Calculated properties

We ran DFT (PBEsol) on a film, in (110) orientation, of sodium iodide (NaI) (about 11 Å thick) and found that its ionization potential is 5.6 eV.